Computed values

ScAgTe2 (P-4m2, tetragonal) by DFT (LDA) → E_form -0.7 eV/atom